Calculated properties

With PBEsol on HSE06 geometries, we obtain for P on In's site next to a vacancy of In in zinc-blende InP (F-43m) (charge 0, spin 1/2, about Cs symmetry, nucleus: In with 4 P at 2.55 to 2.58 Å, 2.55 Å from the atom with the most spin, mean of 2 alike) (remark: a lower, rearranged state exists; the isotropic part lacks core polarization) a ¹¹⁵In isotropic hyperfine constant of -65.4 MHz and a ¹¹⁵In anisotropic HF coupling A_aniso (A∥ = A_iso + 2A_aniso) of 3.09 MHz. With r2SCAN on HSE06 geometries, we obtain for technetium incorporated on the indium sublattice in cubic indium(III) oxide (charge +2, spin 1, on the In site with 6 O at a mean 2.19 Å, about C2 symmetry, nucleus: In with 6 O at 2.10 to 2.37 Å, 3.41 Å from the atom with the most spin, mean of 2 alike) (remark: the isotropic part lacks core polarization) a ¹¹⁵In isotropic hyperfine constant of 50.6 MHz and a ¹¹⁵In anisotropic HF coupling A_aniso (A∥ = A_iso + 2A_aniso) of 1.49 MHz.